Computed values

tetragonal C2FeSc (100) (space group #129), slab thickness = 6.6 Å by PBEsol+DMFT → long-time d-shell moment in the paramagnet (maximum over sites) 2.346 μB, largest instantaneous d-shell moment m_inst 2.609 μB
Fe5Al4Si (space group P4/mmm), neutral Si-on-Al antisite (8-fold site), 40-atom cell by PBEsol+DMFT → long-time d-shell moment in the paramagnet (maximum over sites) 0.557 μB, largest instantaneous d-shell moment m_inst 1.711 μB
cubic BaCoH6Na (space group #216) by PBEsol+DMFT → long-time d-shell moment in the paramagnet (maximum over sites) 0.019 μB, largest instantaneous d-shell moment m_inst 1.187 μB
monoclinic Ni2P2O7 (dinickel diphosphate) (space group #12), (110) surface plane, slab thickness = 5.0 Å by PBEsol+DMFT (remark: not the ground state) → long-time d-shell moment in the paramagnet (maximum over sites) 1.913 μB, largest instantaneous d-shell moment m_inst 1.936 μB
triclinic ordered Hf0.5Zr1.5VN3 (space group #2) by PBEsol+DMFT → long-time d-shell moment in the paramagnet (maximum over sites) 1.369 μB, largest instantaneous d-shell moment m_inst 2.148 μB
trigonal Co7Ge3Si (space group #156), substitutional Cu impurity at the Co site (next to 6 Co, 2 Ge and 3 Si), substituted fraction x = 1/21 by PBEsol+DMFT → long-time d-shell moment in the paramagnet (maximum over sites) 0.626 μB, largest instantaneous d-shell moment m_inst 1.534 μB
orthorhombic Ge6MoNb2 (space group #21) by PBEsol+DMFT → long-time d-shell moment in the paramagnet (maximum over sites) 0.090 μB, largest instantaneous d-shell moment m_inst 1.756 μB, quasiparticle mass renormalisation 1.092
Mn2CoPtNi2Al2 (space group P-4m2) by PBEsol+DMFT → long-time d-shell moment in the paramagnet (maximum over sites) 3.383 μB, largest instantaneous d-shell moment m_inst 3.567 μB
FeGeRh2, (100) slab, ~8 Å thick, indexed on the ordered crystal's axes, outermost Fe replaced by Mn by PBEsol+DMFT → long-time d-shell moment in the paramagnet (maximum over sites) 4.080 μB, largest instantaneous d-shell moment m_inst 4.157 μB
CaMnRuSi2 (space group I-4m2) by PBEsol+DMFT → long-time d-shell moment in the paramagnet (maximum over sites) 2.559 μB, largest instantaneous d-shell moment m_inst 2.960 μB
monoclinic Bi3CoMn2S6 (space group #12) by PBEsol+DMFT → long-time d-shell moment in the paramagnet (maximum over sites) 2.485 μB, largest instantaneous d-shell moment m_inst 2.850 μB
tetragonal ordered Mo1.5W0.5CoNi4Cu (space group #139) by PBEsol+DMFT → long-time d-shell moment in the paramagnet (maximum over sites) 0.924 μB, largest instantaneous d-shell moment m_inst 1.990 μB, quasiparticle mass renormalisation 1.430
D03 triiron aluminide, substitutional Ti impurity at the Al site, substituted fraction x = 1/8 by PBEsol+DMFT → long-time d-shell moment in the paramagnet (maximum over sites) 2.382 μB, largest instantaneous d-shell moment m_inst 2.655 μB
CrRu2Sn (space group R-3m), Fe substituting for Cr, 1 in 8 by PBEsol+DMFT → long-time d-shell moment in the paramagnet (maximum over sites) 2.813 μB, largest instantaneous d-shell moment m_inst 3.149 μB
alpha-copper indium selenide, substitutional Fe impurity at the Cu site, 25% Fe doping by PBEsol+DMFT → long-time d-shell moment in the paramagnet (maximum over sites) 2.839 μB, largest instantaneous d-shell moment m_inst 2.899 μB
hexagonal BaInRh2 (10-10) (space group #194), slab thickness = 4.0 Å by PBEsol+DMFT → long-time d-shell moment in the paramagnet (maximum over sites) 0.191 μB, largest instantaneous d-shell moment m_inst 1.104 μB, quasiparticle mass renormalisation 1.363
rhombohedral CrN2W (11-20) (space group #160), slab thickness = 7.1 Å by PBEsol+DMFT (remark: not the ground state) → long-time d-shell moment in the paramagnet (maximum over sites) 4.277 μB, largest instantaneous d-shell moment m_inst 4.369 μB
WSnS4 (space group Cm), Nb substituting for W, 1 in 6 by PBEsol+DMFT → long-time d-shell moment in the paramagnet (maximum over sites) 0.174 μB, largest instantaneous d-shell moment m_inst 1.677 μB
tetragonal CoFe4Ga (110) (space group #123), slab thickness = 8.1 Å by PBEsol+DMFT → long-time d-shell moment in the paramagnet (maximum over sites) 2.475 μB, largest instantaneous d-shell moment m_inst 2.732 μB
trigonal Co8MoNbTa2 (space group #156) by PBEsol+DMFT → long-time d-shell moment in the paramagnet (maximum over sites) 0.324 μB, largest instantaneous d-shell moment m_inst 1.789 μB
Co5Cu (space group P-6m2) by PBEsol+DMFT → long-time d-shell moment in the paramagnet (maximum over sites) 0.809 μB, largest instantaneous d-shell moment m_inst 1.619 μB, quasiparticle mass renormalisation 2.159
monoclinic CoO2Se2Sr2Zn (space group #8) by PBEsol+DMFT → long-time d-shell moment in the paramagnet (maximum over sites) 2.821 μB, largest instantaneous d-shell moment m_inst 2.858 μB
tetragonal LaRu2Si2Sr (space group #99), neutral Si-site vacancy (site 2 of 2), supercell of 24 atoms by PBEsol+DMFT → long-time d-shell moment in the paramagnet (maximum over sites) 0.072 μB, largest instantaneous d-shell moment m_inst 1.428 μB
orthorhombic Ir2Ru (space group #71) by PBEsol+DMFT → long-time d-shell moment in the paramagnet (maximum over sites) 0.095 μB, largest instantaneous d-shell moment m_inst 1.570 μB, quasiparticle mass renormalisation 1.076
cubic FeTa (space group #221) by PBEsol+DMFT → long-time d-shell moment in the paramagnet (maximum over sites) 0.833 μB, largest instantaneous d-shell moment m_inst 1.837 μB, quasiparticle mass renormalisation 2.247
tetragonal BrC2N2NiRb (space group #139), neutral Rb-site vacancy, supercell of 28 atoms by PBEsol+DMFT → long-time d-shell moment in the paramagnet (maximum over sites) 1.603 μB, largest instantaneous d-shell moment m_inst 1.753 μB
monoclinic Mn3Pd7 (100) (space group #12), slab thickness = 6.8 Å by PBEsol+DMFT (remark: not the ground state) → long-time d-shell moment in the paramagnet (maximum over sites) 4.264 μB, largest instantaneous d-shell moment m_inst 4.324 μB
tetragonal As4Co3CuLa2 (space group #115), substitutional Al impurity at the As site (site 2 of 3), 12.5% Al doping by PBEsol+DMFT → long-time d-shell moment in the paramagnet (maximum over sites) 0.825 μB, largest instantaneous d-shell moment m_inst 1.563 μB
rhombohedral Bi2FeO6Ti (space group #146), neutral Bi-site vacancy (site 2 of 2), supercell of 30 atoms by PBEsol+DMFT → long-time d-shell moment in the paramagnet (maximum over sites) 4.713 μB, largest instantaneous d-shell moment m_inst 4.741 μB
tetragonal Co3Pt3TiW (space group #115) by PBEsol+DMFT → long-time d-shell moment in the paramagnet (maximum over sites) 1.034 μB, largest instantaneous d-shell moment m_inst 1.645 μB, quasiparticle mass renormalisation 1.995
La2MnPt4Si3 (space group P-4m2) by PBEsol+DMFT (remark: not the ground state) → long-time d-shell moment in the paramagnet (maximum over sites) 3.680 μB, largest instantaneous d-shell moment m_inst 3.812 μB
tetragonal MnNi5Sb (space group #123), neutral Sb-site vacancy, supercell of 28 atoms by PBEsol+DMFT → long-time d-shell moment in the paramagnet (maximum over sites) 3.468 μB, largest instantaneous d-shell moment m_inst 3.643 μB